DFT results

1. α-Al₂O₃, pair made of Mg incorporated on the Al sublattice and Zn incorporated on the Al sublattice, charge +1, spin 3/2, about C1 symmetry, nucleus: Mg with 6 O at 1.93 to 2.33 Å, part of the defect, 2.33 Å from the atom with the most spin: PBEsol on HSE06 geometries ²⁵Mg quadrupolar coupling constant CQ 10.1 MHz, ∫(ρ↑ − ρ↓) dV over the atom's Voronoi cell 0.005 electrons
2. the reaction Rh(CH2CHCH2)(CO)2* → Rh(CO)2* + CH2CHCH2* on Rh(211) precovered with 7.5 CO per nm², 1.07 nm² cell: harmonic transition-state theory on RPBE//rev-vdW-DF2 (remark: the layer rearranges into a higher form than its reference, and a lower one may exist; may be too fast, as any rise to the separated fragments isn't counted; the reactant is unbound in this method, so this means little) lg(k_fwd/s⁻¹) at 200 °C 5.6, lg(k_fwd/s⁻¹) at 300 °C 6.9, lg(k_fwd/s⁻¹) at 400 °C 7.8
3. amorphous In-Ga-Zn-O (In:Ga:Zn = 1:4:1), O atom (bonded to 2 In and 2 Ga; to 1 In and 2 Ga without the defect; 3.08 Å from the defect) at interstitial H (charge +1; as a hydroxyl; nearest metals Ga at 2.4 Å, In at 2.8 Å, Ga at 2.8 Å, Ga at 3.0 Å and In at 3.1 Å): LAK on r2SCAN geometries (remark: such values missed their lab check; a learned potential made the glass) NQCC C_Q for ¹⁷O 2.23 MHz
4. bare m-HfO₂(001) surface, C atom (in C3H7O; bonded to 3 H and C; one of 2 alike) of reacted iPrOH (split into C3H7O (on Hf) and H (on O)), coverage 0.95 per nm²: PBEsol ΔSCF on r2SCAN+rVV10 geometries (remark: its lab check passed, but had no case like this; the surface is metastable, as it has a lower form; other products may be lower) binding energy Eb of the carbon 1s level with respect to the vacuum level of the surface without adsorbates (calibrated to one measured line) 290.03 eV